Calculated properties

Formula; Case; Theory; Remark; d_Si-H [Å]; Smallest bond length d(Si–Cl) [Å]; Longest Si-Cl bond distance [Å]; Si–N bond length to the surface [Å]; z coordinate relative to the highest non-hydrogen atom of the slab without adsorbate [Å]
(10-10) surface of AlN with one NH2 group bound to each outermost aluminum atom and one hydrogen atom to each outermost nitrogen atom; Si atom (bonded to 2 H and 2 Cl, and to 2 N of the surface) of intact adsorbed SiH2Cl2, adsorption density 1.08 nm⁻²; r²SCAN+rVV10; partly dissociated, with a bond stretched by over 18%; 1.47; 2.35; 2.44; 1.92; 0.9